DFT results

Cs3YU2Te6 (#12) | r²SCAN+rVV10 shifted to the HSE06 gap | calculated onset above band gap 0.09 eV | onset of direct absorption at 10 per μm 1.60 eV | direct absorption at 589 nm 3.7 per μm | efficiency of an ideal solar cell 0.5 μm thick by direct absorption 28.7 %
BaCeP2 (#166) | r²SCAN+rVV10 shifted to the HSE06 gap | calculated onset above band gap 0.21 eV | onset of direct absorption at 10 per μm 1.29 eV | direct absorption at 589 nm 53 per μm | efficiency of an ideal solar cell 0.5 μm thick by direct absorption 25.9 %
Li4MnFeO6 (C2) | r²SCAN+U shifted to the HSE06 gap | calculated onset above band gap 0.22 eV | onset of direct absorption at 10 per μm 2.02 eV | efficiency of an ideal solar cell 0.5 μm thick by direct absorption 12.2 %
CsAlPo2 (C2/c) | r²SCAN+rVV10 shifted to the HSE06 gap | calculated onset above band gap 0.29 eV | onset of direct absorption at 10 per μm 2.89 eV | direct absorption at 589 nm 0.00 per μm | efficiency of an ideal solar cell 0.5 μm thick by direct absorption 10.5 %
K2TiP2 (#72) | r²SCAN+rVV10 shifted to the HSE06 gap | calculated onset above band gap 0.14 eV | onset of direct absorption at 10 per μm 1.32 eV | efficiency of an ideal solar cell 0.5 μm thick by direct absorption 28.4 %
Ba2HgTeO6 (#12) | r²SCAN shifted to the HSE06 gap | calculated onset above band gap 0.66 eV | onset of direct absorption at 10 per μm 3.23 eV | direct absorption at 589 nm 0.00 per μm | efficiency of an ideal solar cell 0.5 μm thick by direct absorption 6.2 %
NaCePo2 (#166) | r²SCAN+rVV10 shifted to the HSE06 gap | calculated onset above band gap 0.85 eV | onset of direct absorption at 10 per μm 2.99 eV | direct absorption at 589 nm 0.52 per μm | efficiency of an ideal solar cell 0.5 μm thick by direct absorption 10.3 %
ThTeS (#62) | r²SCAN+rVV10 shifted to the HSE06 gap | calculated onset above band gap 1.05 eV | onset of direct absorption at 10 per μm 2.41 eV | direct absorption at 589 nm 5.7 per μm | efficiency of an ideal solar cell 0.5 μm thick by direct absorption 12.7 %